Computed values

crystal, space group, system, functional, remark, result, experimental value
Al4InP4Sb, Cm, -, HSE06 hybrid DFT, -, theoretical energy band gap 1.5 eV, -
Ba2N2H, C2/c, -, DFT (PBEsol), -, V/N 20 Å³ per atom, -
HfZn4Zr3, P4/mmm, -, r2SCAN meta-GGA, doubtful, basal-plane resistivity due to electron-phonon scattering at 300 K 28.43 μΩ cm; ρ_ph(300 K) along c 37.94 μΩ cm; λ_ep 0.095; electronic mean free path at T = 300 K 18.69 nm, -
Cu3In2O6Sc, P-3m1, -, r2SCAN meta-GGA, -, formation energy from the elements -1.7 eV per atom, -
Ga4Se3Te3, P1, -, HSE06 hybrid DFT, -, ω_max(Γ) of the simulation cell 275.7 cm⁻¹; mixing energy relative to Ga2Se3 and Ga2Te3 in the Cc structure 4.481 meV atom⁻¹, -
K4P2PtS8, P-1, -, evGW0@PBEsol, -, theoretical energy band gap 4.0 eV, -
CaO4Y2, Cmcm, -, r2SCAN meta-GGA, without LO-TO splitting, highest phonon wavenumber at q = 0 (without LO–TO splitting) 603 cm⁻¹, -
BaCaGe4Se10, P1, -, DFT (PBEsol), without LO-TO splitting, highest phonon wavenumber at q = 0 (without LO–TO splitting) 302 cm⁻¹, -
Ag2AuBaPt, I4mm, -, DFT (PBEsol), -, V/N 22 Å³ per atom, -
Ag4CuZn, C2/m, -, HSE06 hybrid DFT, -, V/N 16 Å³ per atom, -
LaTi2Zn, P4/mmm, on the lattice of LaSc2Zn, PBEsol+DMFT, -, largest screened d-shell local moment in the paramagnetic phase 0.721 Bohr magnetons; max. instantaneous d moment 1.848 Bohr magnetons; mass enhancement m*/m 1.562, -
AcBiRb2S4, P2/m, at 4 GPa, r2SCAN meta-GGA, -, lowest zone-center optical phonon frequency (negative if imaginary) 27.93 cm⁻¹, -
Hf5Ni, P4/mmm, -, MACE-MPA-0 (machine-learned potential), -, V/N 20 Å³ per atom, -
MgTe, P4_2/mnm, at 4 GPa, DFT (PBEsol), -, volumetric mass density 5.244 g cm⁻³; average nearest-neighbor distance ⟨d_NN⟩ 2.885 Å; shortest Mg–neighbor distance in the first coordination shell 2.885 Å; maximum first-shell bond length around magnesium 2.887 Å; dilatation ΔV/V -31.02 %, "MgTe (wurtzite, P63mc) at ambient pressure: density = 3.86 g/cm³ (calculated density)"
K5PS, P4/mmm, -, PBEsol+D3, -, formation energy from the elements -0.7 eV per atom, -
NbV2SiC4, P3m1, -, mBEEF, -, "near-Fermi-level density of states (DOS, window half-width ≈ 0.2 eV) 0.564 states/eV per atom", -
Mo2RuNi, P4/mmm, -, SCAN, -, "near-Fermi-level density of states (DOS, window half-width ≈ 0.2 eV) 0.595 states/eV per atom; mean magnitude of the group velocity on the Fermi surface 5.203 10⁵ m/s", -
CrHf2N3, Immm, -, PET-OMat-S (machine-learned potential), without LO-TO splitting, highest phonon wavenumber at q = 0 (without LO–TO splitting) 577 cm⁻¹, -
Cd2Cs2SnTe4, C2/m, on the lattice of Rb2SnCd2Te4, DFT (PBEsol), without LO-TO splitting, highest phonon wavenumber at q = 0 (without LO–TO splitting) 164 cm⁻¹, -
Mg2O3Sr, P-3m1, -, HSE12, -, theoretical energy band gap 5.3 eV, -
C2SbTeZr4, P-6m2, -, PET-OMat-S (machine-learned potential), -, polycrystalline shear modulus in the Voigt-Reuss-Hill approximation 75.23 GPa; polycrystalline Young's modulus (Hill) 189.7 GPa; elastic constant C11 211.8 GPa; elastic constant C12 76.61 GPa; elastic constant C13 99.48 GPa; elastic constant C33 219.0 GPa, -
beta-As2Co2O7, -, -, r2SCAN meta-GGA, -, net spin moment 0.5 μB per atom, -
As2Se3, C2/m, -1% uniaxial strain along [010], PBE0, -, theoretical E_g^dir 1.710 eV, "unstrained As2Se3 (phase not stated): smallest direct gap = 2.0 eV (single crystal, 300 K, optical absorption)"
Al2Ga3InP6, P3m1, -, OFR2, -, formation energy from the elements -0.5 eV per atom, -
HgS6Zn5, C222, -, r2SCANh, -, theoretical E_g^dir 2.608 eV, -
ClPo, C2/m, -, rev-vdW-DF2, doubtful: it includes the strain energy of another functional's geometry, formation energy from the elements -0.5 eV per atom, -
Ca2SnTe3, Immm, -, DFT-LDA, -, lowest zone-center optical phonon frequency (negative if imaginary) 51.87 cm⁻¹, -
MoTi2SiC4, P3m1, -, r2SCAN meta-GGA, without LO-TO splitting, highest phonon wavenumber at q = 0 (without LO–TO splitting) 788 cm⁻¹, -
GaAlB2Sb4, Pmm2, -, r2SCAN meta-GGA, -, B–neighbour distance averaged over the 4 closest atoms 2.365 Å, -
Sn3GeC4, Amm2, -, r2SCAN meta-GGA, -, ω_max(Γ) of the simulation cell 729.6 cm⁻¹; mixing energy relative to GeC and SnC in the P42/mnm structure 47.89 meV atom⁻¹, -
CuRu4Ta3, Pmmm, -, SG4, -, formation energy from the elements -0.3 eV per atom, -
Ag5Sr, F-43m, -, DFT (PBEsol), -, "near-Fermi-level density of states (DOS, window half-width ≈ 0.2 eV) 0.486 states/eV per atom", -